Computed values

Q: What does rev-vdW-DF2//r2SCAN+rVV10 give for a neutral Te atom on As's site in clean GaAs(111)B-2×2 (1.66 nm² cell) (remark: r2SCAN+rVV10 missed its lab check; the dopant has lost some of that site's bonds)?
A: The ΔE_seg, 5th atomic layer → outermost-layer site bearing an adatom (< 0 if favourable) is -0.39 eV.